Simulation summary

r²SCAN predicts that barium zinc titanium oxide (BaZn2Ti2O7) (No. 44) has a distance between the nearest titanium and oxygen atoms of 1.78 Å, a distance between the nearest zinc and oxygen atoms of 1.99 Å and a distance between the nearest barium and oxygen atoms of 2.72 Å.
r²SCAN gives V2CoRh6 (Fmmm) a distance between the nearest vanadium and rhodium atoms of 2.49 Å and a distance between the nearest cobalt and rhodium atoms of 2.57 Å.